Simulation summary

With LAK on r²SCAN geometries, we obtain for an O atom (bonded to 2 In and 2 Zn; 3.58 Å from the defect) at an O vacancy holding one H (charge -1; as H on metal; the missing O was bonded to 1 Ga and 2 Zn; nearest metals Ga at 1.8 Å, Zn at 2.0 Å, Zn at 2.7 Å, Ga at 3.0 Å and Ga at 3.3 Å) in a-InGaZnO₄ (cooling rate 3 K/ps) (remark: such values missed their lab check; a learned potential made the glass; metals trap two of the electrons, and in HSE06 such forms are almost never as stable as charge +1; includes a lasting rearrangement of the glass; the sign means little, as η is near 1) a ¹⁷O quadrupolar coupling constant C_Q of 2.59 MHz.